DFT results

| formula | space group | system | theory | remark | formation energy [eV] |
|---|---|---|---|---|---|
| Pt4Rh4Mo | No. 139 | neutral missing Pt atom (v_{Pt}), 27-atom supercell, elemental reference states | HSE | doubtful: it includes the strain energy of another functional's geometry | 1.77 |
| InGa2N2As | P3m1 | neutral As vacancy, 24-atom cell, from the pure elements | optB88-vdW | doubtful: it includes the strain energy of another functional's geometry | 0.96 |
| ζ-V2O5 | - | neutral H at an interstitial site (H_{i}), O-rich environment, 42 atoms per supercell | GGA-PBEsol | doubtful | -0.92 |
| Hf3Rh2NiInAl2 | Cm | neutral Hf vacancy (site 2 of 2), 27-atom cell, from the pure elements | HSE | doubtful: it includes the strain energy of another functional's geometry | 3.86 |
| Al2Ga3InP6 | No. 21 | neutral Ga interstitial (Ga_{i}), 24-atom supercell, elemental reference states | GGA-PBEsol | - | 3.31 |
| Sn3Ca9O2 | No. 164 | neutral missing O atom (v_{O}), 28-atom supercell, elemental reference states | GGA-PBEsol | - | 6.63 |
| Al3In2Sb5 | No. 119 | neutral Al antisite on the Sb site (Al_{Sb}) (site 1 of 3), 30-atom supercell, elemental reference states | r²SCAN | - | 2.82 |
| GaAl6PAs6 | R3m | neutral P interstitial, 42-atom cell, from the pure elements | PBEsol+D3(BJ) | doubtful: it includes the strain energy of another functional's geometry | 2.41 |
| SrPtAl6 | P4/mmm | neutral H interstitial, 32-atom cell, from the pure elements | vdW-DF-C09 | doubtful: it includes the strain energy of another functional's geometry | 0.43 |
| Ni7Nb | No. 187 | neutral missing Ni atom (v_{Ni}) (site 3 of 3), Nb-rich environment, 24 atoms per supercell | PET-OMAD-S (machine-learned potential) | - | 1.49 |
| MoW2Ta | No. 44 | neutral missing Ta atom (v_{Ta}), 36-atom supercell, elemental reference states | r²SCAN | - | 4.96 |
| AuRu2Sc3 | No. 123 | neutral Au antisite on the Ru site (Au_{Ru}), 24-atom supercell, elemental reference states | r2SCAN+SOC | - | -0.33 |
| SnGe6Si | No. 8 | neutral missing Ge atom (v_{Ge}) (site 10 of 12), 48-atom supercell, elemental reference states | r²SCAN | doubtful | 1.10 |
| MgCd2Zn4Te7 | R3m | neutral O interstitial, 42-atom cell, from the pure elements | r2SCAN+rVV10 | doubtful: it includes the strain energy of another functional's geometry | -0.63 |
| NiHg2TeO6 | No. 148 | neutral missing O atom (v_{O}), 40-atom supercell, elemental reference states | r²SCAN | not the ground state | 2.47 |
| Sc7Y | No. 225 | neutral O at an interstitial site (O_{i}), Y-rich environment, 32 atoms per supercell | r²SCAN | - | -6.44 |
| NbPdCu4 | F-43m | neutral Cu vacancy, 24-atom cell, from the pure elements | PET-MAD-S 1.6 (machine-learned potential) | - | 1.18 |
| Co4LaCa | No. 216 | neutral Ca antisite on the La site (Ca_{La}), 24-atom supercell, elemental reference states | MACE-MPA-0 (machine-learned potential) | - | 0.37 |
| RhSrGeSi2 | No. 107 | neutral missing Ge atom (v_{Ge}), 25-atom supercell, elemental reference states | PET-MAD-S 1.6 (machine-learned potential) | - | 1.70 |
| TiNbMo14 | Cmmm | neutral Nb-on-Mo antisite (site 3 of 6), 32-atom cell, from the pure elements | r2SCAN-L | doubtful: it includes the strain energy of another functional's geometry | 0.06 |
| Ti4CrCN4 | R-3m | neutral Ti-on-Cr antisite, 40-atom cell, from the pure elements | r2SCAN+rVV10 | - | -2.13 |
| Fe2Ir5Rh5 | P-1 | neutral Ir-on-Rh antisite (next to 2 Fe, 8 Ir and 2 Rh), 36-atom cell, from the pure elements | SevenNet-l3i5 (machine-learned potential) | not the ground state | -0.01 |
| Sn2La4O | No. 11 | neutral missing La atom (v_{La}) (14-fold site), 28-atom supercell, elemental reference states | GGA-PBEsol | - | 2.38 |
| Al2Ga2P3Sb | No. 5 | neutral P antisite on the Al site (P_{Al}), 32-atom supercell, elemental reference states | TPSS | doubtful: it includes the strain energy of another functional's geometry | 2.67 |
| NbTa2Si3C6 | No. 156 | neutral Nb antisite on the Si site (Nb_{Si}) (site 1 of 3), 36-atom supercell, elemental reference states | PET-OMat-S (machine-learned potential) | - | 1.00 |
| Al3AuNiPdHf3 | No. 143 | neutral H at an interstitial site (H_{i}), 27-atom supercell, elemental reference states | r2SCAN+SOC | doubtful: it includes the strain energy of another functional's geometry | 0.13 |
| GaIn3Zn4Ca2 | No. 115 | neutral Ca antisite on the In site (Ca_{In}) (5-fold site), 30-atom supercell, elemental reference states | PET-MAD-S 1.6 (machine-learned potential) | - | 0.62 |
| Al3GaN4 | No. 2 | neutral missing Al atom (v_{Al}) (site 2 of 3), 32-atom supercell, elemental reference states | PET-OMat-S (machine-learned potential) | - | 7.24 |
| LiAg2BiCl6 | R3 | neutral Ag vacancy (site 2 of 2), 30-atom cell, from the pure elements | GGA-PBEsol | doubtful | 0.64 |
| InRh3Mg3 | No. 166 | neutral Rh antisite on the Mg site (Rh_{Mg}), 28-atom supercell, elemental reference states | HSE | doubtful: it includes the strain energy of another functional's geometry | 2.23 |
| Rb2KAg3Sb2 | R-3m | neutral Rb-on-K antisite, 32-atom cell, from the pure elements | PET-OMat-S (machine-learned potential) | - | -0.08 |
| Al4In3P2As5 | No. 8 | neutral missing Al atom (v_{Al}) (site 1 of 4), 42-atom supercell, elemental reference states | r2SCAN+D4 | doubtful: it includes the strain energy of another functional's geometry | 4.81 |